Simulation summary

- α-quartz SiO2 [P3221], native O interstitial, charge -2, C1 symmetry, local vibrational mode: the only one, mainly a stretch of Si-O, in a phonon gap: PBEsol at r2SCAN's lattice (remark: its lab check passed, but had no case like this; may lie within the host's longitudinal optical band) harmonic wavenumber (72-site cell, one k-point) 895 cm-1